Simulation summary

Formula	System	Theory	Remark	Result
otherwise bare GaAs(110) with its in-plane lattice constants changed by +3.0%	reaction CH3* + H* → CH4(g) (recombinative desorption) at two bonded surface atoms (Ga-CH3 and As-H), A = 1.44 nm² per surface cell	RPBE//r2SCAN+rVV10	r2SCAN+rVV10 missed its lab check on barriers; a higher saddle may lie on the way	activation energy barrier (E$_{a}$) 1.53 eV; reverse barrier from the adsorbed products 2.01 eV
OH-terminated α-cristobalite SiO$_{2}$(101) with 4.9 OH nm⁻² as single silanols	reaction O-W(NtBu)2(NMe2)* + NH3 → O-W(NtBu)2(NH2)* + HNMe2 (co-reactant's ligand exchange; following O-H* + W(NtBu)2(NMe2)2 → O-W(NtBu)2(NMe2)* + HNMe2; the grafted W is bonded to one O of the surface), in-plane supercell area of 1.63 nm²	rev-vdW-DF2//r2SCAN+rVV10	r2SCAN+rVV10 missed its lab check on barriers; a higher saddle may lie on the way	ΔE‡ relative to the adsorbed reactants 0.94 eV; E(TS) − E(separated reactants) 0.25 eV; reverse energy barrier starting from an intermediate 0.07 eV; overall energy barrier including desorption (largest rise from any state to a subsequent one) 1.21 eV
(100)-oriented Si$_{0.5}$Ge$_{0.5}$ with a 2×1 surface whose dimer atoms each carry one H	etch step (*GeH)(*Si)2Si(OH) + H2O(g) + H2O(g) → (*Si)2Si(OH)2 + *GeH2 + H2O(g) (H2O breaking the Si-Ge dimer bond, with a second H2O as the proton's relay), attack on the 2.47 Å bond of Si, initial distances to O, Si, Si and Ge of 1.66, 2.35, 2.36 and 2.47 Å respectively, 1.22 nm² slab cell	r2SCAN+rVV10	this method missed its lab check on barriers; one random arrangement of the alloy; the saddle may be that of another motion	reaction barrier measured from the adsorbed initial state 0.95 eV; ΔE‡ measured from the separated reactants 0.03 eV; reverse barrier from the adsorbed products 1.38 eV
β-Si$_{3}$N$_{4}$(0001) with respective NH$_{2}$ and NH surface densities of 6.0 and 6.0 nm⁻²	reaction N-SiH2(NEt2)* + N2H4 → N-SiH2(NHNH2)* + HNEt2 (co-reactant's ligand exchange; following N-H* + SiH2(NEt2)2 → N-SiH2(NEt2)* + HNEt2; the grafted Si is bonded to one NH of the surface), in-plane supercell area of 1.50 nm²	r2SCAN+rVV10	this method missed its lab check on barriers	ΔE‡ relative to the adsorbed reactants 1.48 eV; E(TS) − E(separated reactants) 1.01 eV; reverse barrier from the adsorbed products 1.36 eV; overall energy barrier including desorption (largest rise from any state to a subsequent one) 1.48 eV
hydroxylated bixbyite Y2O3(111), with 3.1 bridging OH per nm²	etch step *Y + *OH + HF(g) + H2O(g) → *Y-F + H2O(g) + H2O(g) (HF turning OH into H2O, with H2O as the proton's relay), surface area of 1.94 nm² per cell	HSE06-D3(BJ)//r2SCAN+rVV10	not checked against measurements; a lower path may exist	reaction barrier with respect to the adsorbed reactant 0.51 eV; energy of the TS referenced to the separated reactants -1.02 eV; reverse barrier from the adsorbed products 1.44 eV
zinc-blende ZnS(110), with one H2S for each top Zn, a third of them split into SH and H	etch step *Zn + *SH + HI(g) → *Zn-I + H2S(g) (HI turning SH into H2S), 1.22 nm² cell	HSE06-D3(BJ)//r2SCAN+rVV10	not checked against measurements; a higher saddle may lie on the way; no saddle was found	activation barrier relative to the initial state 0.39 eV
Ge(001) 2×1 surface without co-adsorbates	reaction PCl2* → PCl* + Cl* (decomposition of an adsorbed fragment; the group's Cl moves to a surface Ge atom that is two bonds from its site, and its P atom bonds to a surface Ge atom that is bonded to its site) at neighbouring atoms of two dimers in one row (Ge-PCl2 and Ge-Cl), A = 2.56 nm² per surface cell	r2SCAN+rVV10	this method missed its lab check on barriers; a spin crossing wasn't calculated	activation energy barrier (E$_{a}$) 0.50 eV; activation energy for the back reaction 1.08 eV
ZnF2(110)	ligand transfer F* + BBr3 → Br* + BFBr2, which hands Br to a top Zn atom (originally bonded to 5 F), 1.65 nm² cell	rev-vdW-DF2//r2SCAN+rVV10	r2SCAN+rVV10 missed its lab check on barriers; a higher saddle may lie on the way; a lower path may exist	reaction barrier with respect to the adsorbed reactant 0.34 eV; energy of the TS referenced to the separated reactants -0.95 eV; reverse barrier from the adsorbed products 0.13 eV
2×2 adatom structure of clean Si(111)	reaction GeH3SiH3(g) → GeH2SiH3* + H* (dissociative adsorption; GeH2SiH3 goes to the Si adatom and H to the Si rest atom) at an adatom and the nearest rest atom (bare Si and bare Si), A = 1.54 nm² per surface cell	RPBE//r2SCAN+rVV10	r2SCAN+rVV10 missed its lab check on barriers	activation energy with respect to the adsorbed reactant 0.39 eV; apparent barrier referenced to separated reactants 0.56 eV; activation energy for the back reaction 2.06 eV; overall energy barrier (largest rise from any state to a later one) 0.56 eV
Nb$_{2}$O$_{5}$ with an amorphous structure	reaction Nb-O + NH3 → Nb-NH2 + H-O of one molecule with one Nb-O bond, one bond chosen as representative, 2.01 Å long, coordination 5 O at the attacked Nb and 3 Nb at the leaving O, angles to the bond at that O 105° and 124°	r2SCAN on r2SCAN+rVV10 geometries	barely checked against measurements; a learned potential made the glass; other bonds change too; probably about 0.2 eV too low, to judge by coupled cluster on molecules; the search is unsure in glasses with a metal; includes the molecule's move from another atom, where it may react more easily	activation energy relative to the molecule's lowest-energy state next to the bond 1.77 eV
otherwise unpassivated InP(110) surface	reaction AsH2* → AsH* + H* (decomposition of an adsorbed fragment; the group's H moves to a surface P atom that is three or more bonds from its site) at two bonded surface atoms (In-AsH2 and P-H), A = 1.47 nm² per surface cell	HSE06-D3(BJ)//r2SCAN+rVV10	r2SCAN+rVV10 missed its lab check on barriers	activation energy barrier (E$_{a}$) 1.23 eV; activation energy for the back reaction 0.62 eV
clean (110) surface of GaSb	etch step (*Sb)2(*SbH)GaBr → the surface without it + GaBr(g) (GaBr leaving; once the site has reacted with 1 HBr), surface area of 1.58 nm² per cell	r2SCAN+rVV10	not checked against measurements; it's only for a move to another site; the saddle may be that of another motion	forward activation energy 1.94 eV; reverse barrier from the adsorbed products 0.86 eV; overall barrier including desorption (largest rise from any state to a later one) 2.22 eV